DFT results

When neutral B in an interstitial position in ZrIrGa2 (space group Cmcm) (32-atom supercell, referenced to the pure elements) is calculated with HSE06 (remark: doubtful: it includes the strain energy of another functional's geometry), the E_f is 1.5 eV. We ran PET-OMat-S (machine-learned potential) on FeCo4Ni (space group P3m1) and found that its bulk elastic modulus is 141 GPa. We ran SevenNet-0 (machine-learned potential) on a neutral O vacancy (site 3 of 6) in Mg3Ga2O6 (space group R3m) (33-atom cell, from the pure elements) and found that its E_f is 4.5 eV. We ran LDA+U on a two-dimensional structure of NpOI (space group P4/nmm) (number of layers: 3) and found that its max. atomic spin moment m_s is 4.022 μ_B. We ran PET-MAD-S 1.6 (machine-learned potential) on Cd2Hg4S3Se3 (space group Cm) and found that its formation energy from the elements is -0.4 eV/atom. When GdCuO3 (space group Pnma) is calculated with HSE06, the calculated energy gap is 1.5 eV. We ran r2SCAN+rVV10 on a neutral vacancy on the Ni sublattice (site 2 of 3) in Co5Ni3Si4 (space group Pm) (24-site supercell) and found that its near-Fermi-level density of states (DOS, window half-width ≈ 0.4 eV) is 0.772 states/eV per atom. When Ag2PO4(001) surface (space group Fddd) (11.8 Å thin film) is calculated with HSEsol, the near-Fermi-level density of states (DOS, window half-width ≈ 0.2 eV) is 0.274 states/eV per atom. When a neutral Si vacancy (site 2 of 5) in WTi7Si5Ge3 (space group Pm) (32-atom cell) is calculated with r2SCAN, the near-Fermi-level density of states (DOS, window half-width ≈ 0.4 eV) is 0.627 states/eV per atom. When the (001) surface of YPo (space group Fm-3m) (6.2 Å film) is calculated with PBEsol, the surface energy γ is 0.2 J m⁻². We ran HSEsol on the (100) surface of LiAgMoO4 (space group I-4) (12.6 Å film) and found that its calculated minimum direct band gap is 4.435 eV. We ran SevenNet-l3i5 (machine-learned potential) on a neutral vacancy on the Ge sublattice (10-fold site) in ZrNi3Ge2Si2 (space group Pm) (32-atom supercell, referenced to the pure elements) (remark: doubtful: it relaxed to a cell whose proportions differ from the given one's by over 8%) and found that its E_f is 0.6 eV. When ordered PbSnS0.5Se1.5(110) surface (space group P4mm) (6.0 Å thin film) is calculated with LDA, the ionization potential is 4.4 eV. When a neutral vacancy on the Si sublattice in ZrCuSiP (space group P4/nmm) (32-atom supercell, referenced to the pure elements) is calculated with PET-OMAD-S (machine-learned potential), the E_f is 2.2 eV. We ran r2SCAN on Tl2HgBr4 (space group C2/m) and found that its formation energy from the elements is -0.9 eV/atom. When neutral O in an interstitial position in ordered In0.625Al0.375As0.5Sb0.5 (space group R3m) (48-atom supercell, referenced to the pure elements) is calculated with PBEsol, the E_f is -1.0 eV.